Simulation summary

Within DFT-PBEsol, Sn2ZnCdAs4 [I-4] is found to have a formation energy from the elements of -0.11 eV per atom. Within DFT-HSE06, Heusler Rh2CuSn [Fm-3m] (remark: doubtful: it includes the strain energy of another functional's geometry) is found to have a formation energy from the elements of -0.55 eV per atom. AuNi5 [P4/mmm] was studied in OFR2, where its formation energy from the elements equals 0.09 eV per atom. Within DFT (LDA), WSnK2O6 [Fm-3m] is found to have a formation energy from the elements of -2.35 eV per atom. Within DFT-r2SCAN, InNaF2Cl2 [P4/mmm] is found to have a formation energy from the elements of -2.18 eV per atom. Zn3Mg3SiO8 [C2/m] was studied in DFT-HSE06, where its formation energy from the elements equals -2.30 eV per atom. Within DFT-PBEsol, MgIn2S4 [I-4] is found to have a formation energy from the elements of -0.82 eV per atom. Al3IrHf3Si2 [P-62m] was studied in DFT-HSE06 (remark: doubtful: it includes the strain energy of another functional's geometry), where its formation energy from the elements equals -0.79 eV per atom. Within DFT-r2SCAN, AlGa3BN5 [R3m] is found to have a formation energy from the elements of -0.74 eV per atom. GaIn4As4Sb [R3m] was studied in DFT-HSE06, where its formation energy from the elements equals -0.31 eV per atom. BaAu3Si [I4mm] was studied in r2SCAN+D4 (remark: doubtful: it includes the strain energy of another functional's geometry), where its formation energy from the elements equals -0.58 eV per atom. Within BEEF-vdW, La2In3Sn [Cm] is found to have a formation energy from the elements of -0.52 eV per atom. Ti2Ta2CN [P3m1] was studied in DFT-r2SCAN, where its formation energy from the elements equals -1.00 eV per atom. Within PBEsol+D3(BJ), calcium hexafluoroplumbate [R-3] (remark: doubtful: it includes the strain energy of another functional's geometry) is found to have a formation energy from the elements of -2.62 eV per atom. NbLiCu4 [F-43m] was studied in PET-OMat-S (machine-learned potential), where its formation energy from the elements equals 0.13 eV per atom. Within AM05, SnMoW [I4/mmm] is found to have a formation energy from the elements of 0.00 eV per atom.